| crystal | system | theory | remark | result |
|---|---|---|---|---|
| amorphous InZnO_x (In/Zn = 1/3) | Zn atom (with a share of the trapped electrons; neighbours O at 2.01, 2.05 and 2.05 Å; nearest metal Zn at 2.45 Å; 4.82 Å from the defect) at interstitial H (charge -1; as a hydroxyl; nearest metals Zn at 2.3 Å, Zn at 2.5 Å, Zn at 2.6 Å, In at 2.7 Å and Zn at 3.0 Å) | HSE06 on r2SCAN geometries | such values missed their lab check; a learned potential made the glass; it may ionize in a larger cell; metals trap two of the electrons, and in HSE06 such forms are almost never as stable as charge +1 | zinc-67 quadrupolar coupling C_Q -11.7 MHz; EFG asymmetry parameter η 0.36 |
| melt-quenched amorphous InGaZnO$_{4}$ (quench rate 270 K/ps) | Zn atom (bonded to 4 O at 1.99 to 2.11 Å), pristine structure from quench run 8 | r2SCAN with semicore states | such values missed their lab check; a learned potential made the glass | zinc-67 quadrupolar coupling C_Q 35.3 MHz |
| amorphous Ga-Zn oxide (Ga:Zn = 5:1) | Zn atom (bonded to 4 O; 3.46 Å from the defect) at an O vacancy holding one H (charge +1; as H on metal; the missing O was bonded to 2 Ga and 1 Zn; nearest metals Ga at 1.9 Å, Ga at 2.0 Å, Ga at 3.2 Å, Ga at 3.3 Å and Zn at 3.5 Å) | LAK on r2SCAN geometries | such values missed their lab check; a learned potential made the glass | zinc-67 quadrupolar coupling C_Q 41.0 MHz |
| amorphous In-Zn oxide (In:Zn = 5:1) | Zn atom (bonded to 4 O at 1.96 to 2.01 Å), defect-free, quenched sample 1 | LAK on r2SCAN geometries | such values missed their lab check; a learned potential made the glass | zinc-67 quadrupolar coupling C_Q -14.5 MHz |
| amorphous In-Ga-Zn oxide (In:Ga:Zn = 3:1:2) | Zn atom (bonded to 4 O; 2.82 Å from the defect) at interstitial H (charge -1; as H on metal; nearest metals In at 1.8 Å, Zn at 1.8 Å, In at 2.8 Å, Zn at 2.8 Å and Zn at 3.0 Å) | LAK on r2SCAN geometries | such values missed their lab check; a learned potential made the glass; usually not the lowest form at this charge; includes a lasting rearrangement of the glass | zinc-67 quadrupolar coupling C_Q -16.9 MHz |
| amorphous 1:1:2 indium-gallium-zinc oxide | Zn atom (bonded to 4 O; 3.86 Å from the defect) at an O vacancy holding two H (charge +2; as one H on metal and a hydroxyl; the missing O was bonded to 1 In and 3 Zn; nearest metals Zn at 2.0 Å, Zn at 2.0 Å, In at 2.1 Å, Zn at 2.4 Å and Zn at 3.6 Å) | DFT-r2SCAN | such values missed their lab check; a learned potential made the glass | zinc-67 quadrupolar coupling C_Q -21.5 MHz; EFG asymmetry parameter η 0.25 |
| amorphous 4:2:3 indium-gallium-zinc oxide | Zn atom (bonded to 4 O; 2.82 Å from the defect) at an O vacancy holding two H (charge +2; as one H on metal and a hydroxyl; the missing O was bonded to 3 In; nearest metals In at 2.1 Å, In at 2.5 Å, Zn at 2.8 Å, In at 2.9 Å and Zn at 3.4 Å) | HSE06 on r2SCAN geometries | such values missed their lab check; a learned potential made the glass | zinc-67 quadrupolar coupling C_Q -20.2 MHz |
| amorphous 4:1:1 indium-gallium-zinc oxide | Zn atom (bonded to 4 O; 3.03 Å from the defect) at an O vacancy holding one H (charge -1; as H on metal; the missing O was bonded to 3 In and 1 Ga; nearest metals In at 2.2 Å, In at 2.2 Å, Ga at 2.6 Å, In at 2.9 Å and In at 3.0 Å) | LAK on r2SCAN geometries | such values missed their lab check; a learned potential made the glass; metals trap two of the electrons, and in HSE06 such forms are almost never as stable as charge +1; includes a lasting rearrangement of the glass | zinc-67 quadrupolar coupling C_Q 20.7 MHz |